{"formula": "LiCaAlH₆", "sg": "No. 163", "xc": "r2SCAN", "electron effective mass in the ab plane [m_e]": 0.94, "me* along c [m_e]": 0.29}
{"formula": "C₇H₅N₅", "sg": "No. 11", "xc": "r2SCAN+rVV10", "effective mass of electrons at an angle of 15° to the normal of the (100) plane [m_e]": 3.4, "electron effective mass me* at 15° from c [m_e]": 11, "b-axis electron effective mass [m_e]": 17}
{"formula": "Rb₂MoBr₂F₄", "sg": "No. 139", "xc": "r2SCAN+U+rVV10", "electron effective mass in the ab plane [m_e]": 34}
{"formula": "Na₂UW₂O₁₀", "sg": "No. 2", "xc": "r2SCAN", "b-axis electron effective mass [m_e]": 6.8}
{"formula": "CaCu₂O₄", "sg": "No. 141", "xc": "r2SCAN", "electron effective mass in the ab plane [m_e]": 0.84}
{"formula": "MgCrP₂O₇", "sg": "No. 2", "xc": "r2SCAN+U", "b-axis electron effective mass [m_e]": 1.1, "electron effective mass along a direction 18° from [101] [m_e]": 36}
{"formula": "NaYSnCl₆", "sg": "No. 163", "xc": "r2SCAN+rVV10", "electron effective mass in the ab plane [m_e]": 1.6, "me* along c [m_e]": 0.93}
{"formula": "FeSbO4", "sg": "Cmmm", "xc": "r2SCAN+U", "electron m* (∥ a) [m_e]": 0.42, "me* along c [m_e]": 0.51, "b-axis electron effective mass [m_e]": 1.0}
{"formula": "Rb₄H₂S", "sg": "No. 141", "xc": "r2SCAN+rVV10", "electron effective mass in the ab plane [m_e]": 1.8, "me* along c [m_e]": 17}
{"formula": "Tl₃CePm₂S₆", "sg": "No. 12", "xc": "r2SCAN+rVV10", "effective mass of electrons at an angle of 8° to the normal of the (100) plane [m_e]": 4.2, "electron effective mass me* at 8° from c [m_e]": 6.7, "b-axis electron effective mass [m_e]": 8.5}
{"formula": "CsKHgF6", "sg": "P3m1", "xc": "r2SCAN", "electron effective mass in the ab plane [m_e]": 8.2}
{"formula": "rosiaite-type PbSb₂O₆", "xc": "r2SCAN", "electron effective mass in the ab plane [m_e]": 0.39, "me* along c [m_e]": 0.59}